{"formula": "pristine tungsten (110) substrate", "case": "surface W atom (bonded to 10 W, and to N and Sn of the adsorbate; 0.1 Å above the adsorbate-free surface's top heavy atom; one of 3 alike) beside reacted Sn(NMe2)4 (split into C4H12N2Sn (on W) and 2 × C2H6N (on W)), adsorbed at a surface density of 0.88 × 10¹⁴ per cm²", "xc": "r2SCAN ΔSCF on r2SCAN+rVV10 geometries", "remark": "its lab check passed, but had no case like this; other products may be lower", "W 4f7/2 BE (vs. E_F, one-point calibration to experiment) [eV]": 31.28, "W 4f7/2 binding energy shift relative to the substrate peak [eV]": -0.11, "W 4f7/2 XPS shift due to initial-state effects, measured from the substrate's own peak [eV]": 0.04, "screening component of the substrate-referenced tungsten 4f7/2 binding-energy shift [eV]": -0.15}